According to HSE06, interstitial H in amorphous In-Ga-Zn oxide (In:Ga:Zn = 5:1:3) (168-atom sample no. 2, Fermi level at the conduction band minimum, against ½H2) (remark: a learned potential made the glass; the activation energy is too high, to judge by measurements) has a formation plus migration energy for long-range diffusion, from the lowest-energy site, charge state +1 of -0.10 eV.

At the r2SCAN level, interstitial H in amorphous In-W oxide (In:W = 14:1) (156-atom sample no. 5, Fermi level at the conduction band minimum, against ½H2) (remark: a learned potential made the glass; the activation energy is too high, to judge by measurements on In-Ga-Zn oxides) shows a formation plus migration energy for long-range diffusion, from the lowest-energy site, charge state +1 of -0.22 eV.

According to HSE06 (relaxed in HSE06), interstitial H in amorphous In-Ga-Zn-O with an In:Ga:Zn atomic ratio of 4:2:3 (E_F at CBM, ½H2 as reference state, 168-atom structure no. 5) (remark: a learned potential made the glass; the activation energy is too high, to judge by measurements) has a formation plus migration energy for long-range diffusion, from the lowest-energy site, charge state +1 of 0.22 eV.

At the HSE06 (relaxed in HSE06) level, H_i in a-Sn-Zn-O (Sn:Zn = 1:2) (E_F at CBM, ½H2 as reference state, 154-atom structure no. 4) (remark: a learned potential made the glass; the activation energy is too high, to judge by measurements on In-Ga-Zn oxides) shows a formation plus migration energy for long-range diffusion, from the lowest-energy site, charge state +1 of 0.00 eV.

At the HSE06 (relaxed in HSE06) level, H_i in a-Ga-Zn-O (Ga:Zn = 2:1) (E_F at CBM, ½H2 as reference state, 168-atom structure no. 7) (remark: a learned potential made the glass; the activation energy is too high, to judge by measurements) shows a formation plus migration energy for long-range diffusion, from the lowest-energy site, charge state +1 of 0.74 eV.

At the r2SCAN level, interstitial H in amorphous In-Ga-Sn-O with an In:Ga:Sn atomic ratio of 4:1:1 (E_F at CBM, ½H2 as reference state, 155-atom structure no. 6) (remark: a learned potential made the glass; the activation energy is too high, to judge by measurements on In-Ga-Zn oxides) shows a formation plus migration energy for long-range diffusion, from the lowest-energy site, charge state +1 of -0.31 eV.